DFT results

tetragonal Ba₂NbSnO₆ [P4/mmm, tetragonal] by optB88-vdW (remark: doubtful) -> electronic DOS in a window of about ±0.4 eV centered on the Fermi energy 0.149 states/eV per atom
orthorhombic TaW₂ [Fmmm, orthorhombic], (0 0 1)-oriented surface, 6.7 Å slab by PBEsol -> mean nearest-neighbor separation 2.738 angstrom, slab thickness between the outermost nuclei 4.458 angstrom, shortest interatomic distance d_min 2.738 angstrom
rhombohedral BeTiCTe [R3m, rhombohedral], V_Be⁰, 28-atom host supercell by PBEsol -> electronic DOS in a window of about ±0.4 eV centered on the Fermi energy 0.462 states/eV per atom
AlVO4 [I-4m2], (100) surface, 3.7 Å film by LDA -> ionization potential (IP) 8.10 eV
orthorhombic Zn₃TeO₂ [Cmc2₁, orthorhombic] by PBE -> average electron effective mass 0.10 m0
theta-tantalum nitride, (112̄0)-oriented surface, 8.9 Å slab by PET-OMat-S (machine-learned potential) -> specific surface energy 2.58 J m⁻²
Na3Sc3Ag6As4P2 [P321] by HSE06 (remark: doubtful: the step to a band edge, which was taken from another method's bands, may not hold here) -> calculated Eg 0.00 eV
monoclinic Pd₂TeSe₃ [P2₁, monoclinic] by MACE-MPA-0 (machine-learned potential) (remark: without LO-TO splitting) -> highest Γ-point phonon frequency 163 1/cm